First-principles data

[DFT (PBE)] ZrNbCN [P4/mmm], superlattice with 1/1 periodicity: density = 7.435 g/cm³, mean distance to the nearest neighbour = 2.262 Å, lattice constant a = 3.199 Å, lattice constant c = 4.586 Å, mean distance from N to its 6 nearest neighbours = 2.272 Å, mean distance from C to its 6 nearest neighbours = 2.272 Å
[hybrid DFT (HSE06)] WSeTe, sheet, double layer, interlayer rotation 180°, Te at the Se top site (remark: doubtful): electron affinity = 4.40 eV
[DFT (r2SCAN)] cubic BaSnO3 [Pm-3m] (remark: doubtful: it includes the strain energy of another functional's geometry): formation energy = -2.47 eV/atom
[DFT (LDA)] FeCoPt2Pd2Ni2 [Pmmm], superlattice with 1/1 periodicity: density of states within about 0.4 eV of the Fermi level = 1.312 states/eV per atom, spin polarisation near the Fermi level = -53.86 %, largest spin moment on one atom = 3.083 μB
[rev-vdW-DF2] tungsten disulfide, sheet, two monolayers stacked with a 180° twist, sulfur above sulfur: electron affinity = 4.08 eV
[PBE+D3(BJ)] Ga2TeSe, sheet, bilayer, parallel stacking, Se above a hollow site (remark: doubtful): electron affinity = 3.87 eV
[r2SCAN+D3(BJ)] BiSbSe3, sheet, bilayer, 0° twist, Se over deeper-lying Se (remark: doubtful): electron affinity = 4.91 eV
[DFT (PBEsol)] Pt2NiPdSi4 [Pm], superlattice with 1/1 periodicity: density of states within about 0.4 eV of the Fermi level = 0.277 states/eV per atom
[DFT (LDA)] MnFe2Co [Pmmm]: density of states within about 0.4 eV of the Fermi level = 0.975 states/eV per atom, spin polarisation near the Fermi level = 39.53 %, largest spin moment on one atom = 2.511 μB
[MACE-MPA-0 (machine-learned potential)] PdPtGeSi [P21], superlattice with 2/2 periodicity: shear modulus (Hill average) = 50.47 GPa, Young's modulus (Hill average) = 135.6 GPa
[HSE06@PBE] Sb2SSeI2 [Pmn21]: calculated band gap = 2.10 eV
[PBE+D3(BJ)] InGaS2, sheet, two layers, turned 180°, S over S (remark: doubtful): electron affinity = 4.26 eV